DFT results

[PBEsol] Ca8Cu [Fm-3m, no. 225]: calculated electronic band gap = 0.00 eV
[r2SCAN] CsKCa2P2 [P4mm, no. 99]: calculated electronic band gap = 1.89 eV
[HSE06] La2Pd2Cu [C2/m, no. 12], on the lattice of La2Au2Cu: calculated electronic band gap = 0.00 eV
[PBEsol] PtAuAg10 [Cm, no. 8], -0.8% uniaxial strain along [010]: calculated electronic band gap = 0.00 eV
[r2SCAN] Mg2Zn2STe3 [R3m]: calculated electronic band gap = 0.94 eV
[r2SCAN0] Cd2HgZnSe4 [Imm2, no. 44]: calculated electronic band gap = 1.97 eV
[WC] Pd2AuTl [P4_2/mmc, no. 131], at 4 GPa: calculated electronic band gap = 0.00 eV
[PBEsol] Hf4Co2Cu [R-3m, no. 166], -2.4% uniaxial strain along [0001]: calculated electronic band gap = 0.00 eV
[HSE06] InGa3P2Sb2 [Cmm2, no. 35], +1.5% uniaxial strain along [100]: calculated electronic band gap = 0.57 eV
[r2SCAN-L] YZnPb2 [P4/nmm, no. 129]: calculated electronic band gap = 0.00 eV
[PBE0@PBE] BiSBr [Pnma, no. 62], on the lattice of BiSI: calculated electronic band gap = 3.39 eV [measured: unstrained BiSBr (Pnma): optical gap 1.96 eV (optical absorption)]
[TM] CH4N2Se [P4/nmm, no. 129]: calculated electronic band gap = 3.78 eV
[HSE12s] TaNbSn4 [I422, no. 97], +3% biaxial strain in the (110) plane: calculated electronic band gap = 0.00 eV
[HSE06+D3] TlGaSSe [P63mc], +1.2% uniaxial strain along [11-20]: calculated electronic band gap = 0.91 eV
[HSE06] YAuOS [Cmme], +1% biaxial strain in the (001) plane: calculated electronic band gap = 1.23 eV
[HSE06] hexagonal Ta2N [P-31m, no. 162]: calculated electronic band gap = 0.00 eV [measured: Ta2N (hexagonal, P63/mmc): band gap 0 eV (metallic, no gap)]
[LDA] Ir4CuPd3 [Fmm2, no. 42], on the lattice of Ir4CuNi3: calculated electronic band gap = 0.00 eV
[HSE06] Hf3Pd5 [P4/mmm]: calculated electronic band gap = 0.00 eV
[AK13] C18H14O2Se2 [P-1, no. 2]: calculated electronic band gap = 1.17 eV
[PBEsol] V3Al [Pm-3n, no. 223], +0.5% biaxial strain in the (001) plane: calculated electronic band gap = 0.00 eV [measured: unstrained V3Al (A15, Pm-3n): band gap 0 eV (a metal, no gap)]
[r2SCANh] MgC2 [P42/mnm], -1.5% biaxial strain in the (100) plane: calculated electronic band gap = 3.59 eV
[r2SCAN0] SnSi4O9 [C2, no. 5], at 6 GPa: calculated electronic band gap = 5.25 eV
[GW (G0W0@r2SCAN)] Mn2Cl2BrI [R3m, no. 160], -0.5% uniaxial strain along [0001]: calculated electronic band gap = 3.92 eV
[LDA] CaTiBr5 [C2/c, no. 15]: calculated electronic band gap = 0.00 eV